We ran transition-state theory with Eckart tunneling on ωB97M-V//ωB97X-D3(BJ) on the gas-phase abstraction Ir(cod)Cp + OH → Ir(cyclo[CH2CH2CHCHCH2CHCHCH])Cp + H2O (cod: 1,5-cyclooctadiene) (remark: not checked against measurements; overstated, as the saddle lies below the reactants) and found that its log10 P_rxn (per collision, T = 100 °C, high-pressure limit) is -1.9, its log10 P_rxn (per collision, T = 200 °C, high-pressure limit) is -2.4, its log10 P_rxn (per collision, T = 300 °C, high-pressure limit) is -2.7 and its log10 P_rxn (per collision, T = 400 °C, high-pressure limit) is -2.9.

We ran transition-state theory with Eckart tunneling on ωB97M-V//ωB97X-D3(BJ) on the gas-phase oxidative addition Ru(chd)(CO)2 + HF → RuH(chd)F(CO)2 (chd: 1,3-cyclohexadiene) (remark: this method missed its lab check on rates; may be far slower at low pressure) and found that its log10 P_rxn (per collision, T = 100 °C, high-pressure limit) is -14.8, its log10 P_rxn (per collision, T = 200 °C, high-pressure limit) is -12.6, its log10 P_rxn (per collision, T = 300 °C, high-pressure limit) is -11.1 and its log10 P_rxn (per collision, T = 400 °C, high-pressure limit) is -10.0.

We ran transition-state theory with Eckart tunneling on ωB97M-V//ωB97X-D3(BJ) on the homogeneous gas-phase protolytic reaction between TaBr3F2 and HF producing TaBr2F3 and HBr (remark: this method missed its lab check on rates) and found that its log10 P_rxn (per collision, T = 100 °C, high-pressure limit) is -3.0, its log10 P_rxn (per collision, T = 200 °C, high-pressure limit) is -3.2, its log10 P_rxn (per collision, T = 300 °C, high-pressure limit) is -3.3 and its log10 P_rxn (per collision, T = 400 °C, high-pressure limit) is -3.3.

When the gas-phase oxidative addition Ir(CH2CHCH2)(CO)3 + N2H4 → Ir(CH2CHCH2)(NH2)2(CO)3 is calculated with transition-state theory with Eckart tunneling on ωB97M-V//ωB97X-D3(BJ) (remark: this method missed its lab check on rates; may be far slower at low pressure), the log10 P_rxn (per collision, T = 100 °C, high-pressure limit) is -37.8, the log10 P_rxn (per collision, T = 200 °C, high-pressure limit) is -30.5, the log10 P_rxn (per collision, T = 300 °C, high-pressure limit) is -25.8 and the log10 P_rxn (per collision, T = 400 °C, high-pressure limit) is -22.4.

When the gas-phase reaction of platinum acetylacetonate, Pt(acac)2, with atomic oxygen to form Pt(CH3C(O)CHC(CH2)O)(acac) and OH (acac: acetylacetonate) is calculated with transition-state theory with Eckart tunneling on ωB97M-V//ωB97X-D3(BJ) (remark: not checked against measurements), the log10 P_rxn (per collision, T = 100 °C, high-pressure limit) is -4.8, the log10 P_rxn (per collision, T = 200 °C, high-pressure limit) is -4.4, the log10 P_rxn (per collision, T = 300 °C, high-pressure limit) is -4.0 and the log10 P_rxn (per collision, T = 400 °C, high-pressure limit) is -3.8.

We ran transition-state theory with Eckart tunneling on ωB97M-V//ωB97X-D3(BJ) on Sb(N(CH3)2)3 + SiH4 → Sb(N(CH3)2)2(SiH3) + HN(CH3)2 (silylation, gas phase) (remark: not checked against measurements) and found that its log10 P_rxn (per collision, T = 100 °C, high-pressure limit) is -20.6, its log10 P_rxn (per collision, T = 200 °C, high-pressure limit) is -17.0, its log10 P_rxn (per collision, T = 300 °C, high-pressure limit) is -14.6 and its log10 P_rxn (per collision, T = 400 °C, high-pressure limit) is -12.9.

When the homogeneous gas-phase protolytic reaction between HfF4 and HBr producing HfBrF3 and HF is calculated with transition-state theory with Eckart tunneling on ωB97M-V//ωB97X-D3(BJ) (remark: this method missed its lab check on rates), the log10 P_rxn (per collision, T = 100 °C, high-pressure limit) is -5.6, the log10 P_rxn (per collision, T = 200 °C, high-pressure limit) is -5.1, the log10 P_rxn (per collision, T = 300 °C, high-pressure limit) is -4.8 and the log10 P_rxn (per collision, T = 400 °C, high-pressure limit) is -4.5.

When the gas-phase conversion of NbI5 to Nb(SiHCl2)I4 via silylation by SiH2Cl2 with release of HI is calculated with transition-state theory with Eckart tunneling on ωB97M-V//ωB97X-D3(BJ) (remark: not checked against measurements), the log10 P_rxn (per collision, T = 100 °C, high-pressure limit) is -19.0, the log10 P_rxn (per collision, T = 200 °C, high-pressure limit) is -16.3, the log10 P_rxn (per collision, T = 300 °C, high-pressure limit) is -14.5 and the log10 P_rxn (per collision, T = 400 °C, high-pressure limit) is -13.3.

When the gas-phase ligand exchange WOF4 + GeH4 → WH(O)F3 + GeH3F is calculated with transition-state theory with Eckart tunneling on ωB97M-V//ωB97X-D3(BJ) (remark: not checked against measurements), the log10 P_rxn (per collision, T = 100 °C, high-pressure limit) is -18.6, the log10 P_rxn (per collision, T = 200 °C, high-pressure limit) is -15.5, the log10 P_rxn (per collision, T = 300 °C, high-pressure limit) is -13.4 and the log10 P_rxn (per collision, T = 400 °C, high-pressure limit) is -12.0.

When the homogeneous gas-phase protolytic reaction between VCl4 and N2H4 producing V(NH2NH)Cl3 and HCl is calculated with transition-state theory with Eckart tunneling on ωB97M-V//ωB97X-D3(BJ) (remark: this method missed its lab check on rates; overstated, as the saddle lies below the reactants), the log10 P_rxn (per collision, T = 100 °C, high-pressure limit) is -2.3, the log10 P_rxn (per collision, T = 200 °C, high-pressure limit) is -2.9, the log10 P_rxn (per collision, T = 300 °C, high-pressure limit) is -3.3 and the log10 P_rxn (per collision, T = 400 °C, high-pressure limit) is -3.5.

When the gas-phase reaction Cu[MeC(NMe)2] + O → Cu(CH3NC(CH3)NCH2) + OH (Me-amd: N,N'-dimethylacetamidinate) is calculated with transition-state theory with Eckart tunneling on ωB97M-V//ωB97X-D3(BJ) (remark: not checked against measurements; in ωB97M-V at 300 °C it's limited by collisions, so only an upper bound; overstated, as the saddle lies below the reactants; the pair may be trapped as a complex), the log10 P_rxn (per collision, T = 100 °C, high-pressure limit) is 0.0, the log10 P_rxn (per collision, T = 200 °C, high-pressure limit) is 0.0, the log10 P_rxn (per collision, T = 300 °C, high-pressure limit) is 0.0 and the log10 P_rxn (per collision, T = 400 °C, high-pressure limit) is 0.0.

We ran transition-state theory with Eckart tunneling on ωB97M-V//ωB97X-D3(BJ) on the homogeneous gas-phase protolytic reaction between WO(CH3O)2Cl2 and CH3OH producing WO(CH3O)3Cl and HCl (remark: this method missed its lab check on rates; overstated, as the saddle lies below the reactants) and found that its log10 P_rxn (per collision, T = 100 °C, high-pressure limit) is -4.2, its log10 P_rxn (per collision, T = 200 °C, high-pressure limit) is -4.4, its log10 P_rxn (per collision, T = 300 °C, high-pressure limit) is -4.5 and its log10 P_rxn (per collision, T = 400 °C, high-pressure limit) is -4.6.